Simulation summary

Q: What does r²SCAN+rVV10 give for Al2SeS2 (I41md, #109)?
A: The hydrogenic donor binding energy is 133.7 meV, the donor Bohr radius is 8.2 Å and the total (electronic + ionic) dielectric constant ε0 for screening of a point charge is 6.6.

Q: What does r²SCAN+rVV10 give for Li2In2GeSe6 (Cc, #9)?
A: The hydrogenic donor binding energy is 52.8 meV, the donor Bohr radius is 13.9 Å and the total (electronic + ionic) dielectric constant ε0 for screening of a point charge is 9.9.

Q: What does DFT-r2SCAN give for Ba2ZnSe3 (Pnma, #62)?
A: The hydrogenic donor binding energy is 73.4 meV, the donor Bohr radius is 7.6 Å and the total (electronic + ionic) dielectric constant ε0 for screening of a point charge is 13.0.

Task: estimate the DFT-r2SCAN result for Cd2ZnSe3 (Imm2).
Answer: hydrogenic donor binding energy 14.8 meV, donor Bohr radius 48.3 Å and total (electronic + ionic) dielectric constant ε0 for screening of a point charge 10.0

Task: estimate the DFT-r2SCAN result for Ba2AuScO4 (P4/mmm, #123).
Answer: hydrogenic donor binding energy 89.0 meV, donor Bohr radius 4.6 Å and total (electronic + ionic) dielectric constant ε0 for screening of a point charge 18.8

Q: What does r²SCAN+rVV10 give for tungsten sulfoselenide (P-3m1, #164)?
A: The hydrogenic donor binding energy is 64.6 meV, the donor Bohr radius is 10.5 Å and the total (electronic + ionic) dielectric constant ε0 for screening of a point charge is 10.7.

Task: estimate the DFT-r2SCAN result for Mg2Zn3SeS4 (I-4m2).
Answer: hydrogenic donor binding energy 55.4 meV, donor Bohr radius 16.7 Å and total (electronic + ionic) dielectric constant ε0 for screening of a point charge 7.8

Task: estimate the DFT-r2SCAN result for BaSrGaTaO6 (F-43m, #216).
Answer: hydrogenic donor binding energy 64.4 meV, donor Bohr radius 3.73 Å and total (electronic + ionic) dielectric constant ε0 for screening of a point charge 30.3